{"compound": "monoclinic zirconium oxide", "system": "Si_Zr–Hf_Zr complex, charge -1, spin 1/2, about C1 symmetry, nucleus: Zr with 7 O at 2.03 to 2.31 Å, 2.93 Å from the atom with the most spin", "method": "r²SCAN on HSE06 geometries", "remark": "the isotropic part lacks core polarization; in a test radical the isotropic part was over 25% off the all-electron value", "anisotropic component (A∥ − A_iso)/2 of the ⁹¹Zr hyperfine tensor [MHz]": -0.67}